First-principles data

| Formula | Symmetry | Method | Remark | E_form [eV per atom] |
|---|---|---|---|---|
| Ti4CoPd | No. 123 | DFT-PBEsol | - | -0.38 |
| La2AsSe | No. 59 | OFR2 | doubtful: it includes the strain energy of another functional's geometry | -2.00 |